Computed values

* TiNbSrBaO6 (P4mm), (1+1) SL: DFT-PBE (remark: doubtful: it includes the strain energy of another functional's geometry) enthalpy of formation -2.98 eV per atom
* ordered AlSb0.25As0.75 (P3m1): PET-MAD-S 1.6 (machine-learned potential) enthalpy of formation -0.49 eV per atom